First-principles data

Within HISS, a regular C-C bond with added 2 H near the interface of SiO2 on the polar faces of 4H-SiC (model 4) (1.1 Å into the 4H-SiC from interface 1, the Si face, (0001), of 4H-SiC against SiO2) (remark: one site in one model; the defect moves or rebonds away from this site; the same calculation in HSE06 missed its lab check) is found to have an E(+2/0) − EV in terms of the 4H-SiC valence band edge of 0.59 eV.